a-InGaZnO4 (low density, 5.53 g/cc), O atom (bonded to 1 In and 2 Ga; 2.72 Å from the defect) at an O vacancy holding one H (charge -1; as H on metal; the missing O was bonded to 2 In, 1 Ga and 1 Zn; nearest metals Zn at 1.9 Å, Ga at 2.0 Å, In at 2.6 Å, In at 2.8 Å and Ga at 3.2 Å); LAK on r2SCAN geometries (remark: such values missed their lab check; a learned potential made the glass; metals trap two of the electrons, and in HSE06 such forms are almost never as stable as charge +1); ¹⁷O quadrupole coupling constant (C_Q) 4.99 MHz